Formula & Symmetry & Theory & Result \\
\hline
monoclinic MnZn5 & Cm & r²SCAN & field gradient Vzz (Mn) -2.83 ×10²¹ V/m²; field gradient's asymmetry (Mn) 0.66; quadrupole coupling size (Mn) 22.6 MHz; highest NQR line (Mn) 6.33 MHz \\
rhombohedral Al2Br8CsRb & R-3 & r2SCAN+rVV10 & field gradient Vzz (Cs) -4.19 ×10²¹ V/m²; field gradient's asymmetry (Cs) 0.00; quadrupole coupling size (Cs) 0.348 MHz; highest NQR line (Cs) 0.074 MHz; field gradient Vzz (Rb) 0.24 ×10²¹ V/m²; field gradient's asymmetry (Rb) 0.00 \\
orthorhombic CuP2Sr & Cmcm & r²SCAN & field gradient Vzz (Sr) 1.40 ×10²¹ V/m²; field gradient's asymmetry (Sr) 0.19; quadrupole coupling size (Sr) 10.3 MHz; highest NQR line (Sr) 1.72 MHz; field gradient Vzz (Cu) -1.20 ×10²¹ V/m²; field gradient's asymmetry (Cu) 0.35 \\
rhombohedral BrNPa & R-3m & r2SCAN+rVV10 & field gradient Vzz (N) -0.38 ×10²¹ V/m²; field gradient's asymmetry (N) 0.00; quadrupole coupling size (N) 0.187 MHz; highest NQR line (N) 0.140 MHz; field gradient Vzz (Br) 3.30 ×10²¹ V/m²; field gradient's asymmetry (Br) 0.00 \\